Computed values

Formula; Case; Theory; Remark; Result
an interstitial O2 molecule in amorphous InGaZnO4 (cooled at 3 K/ps); at a site beside a void where it rests at charge 0 as a triplet O2 molecule, with O bonded to no metal, and O bonded to no metal; HISS; "a learned potential made the glass; not checked against measurements, and a related check on crystals missed; one site in one model"; effective correlation energy U -0.40 eV
C vacancy near the interface of SiO2 on 4H-SiC(11-20); 0.8 Å into the 4H-SiC from interface 2, at a site bonded to 1 O + 3 Si; TASK; "one site in one model; the defect moves or rebonds away from this site; includes a wider rearrangement of the stack; the same calculation in HSE06 missed its lab check"; "effective correlation energy U (charge +1) -0.12 eV; effective correlation energy U (charge 0) 1.80 eV; effective correlation energy U (charge -1) -0.18 eV"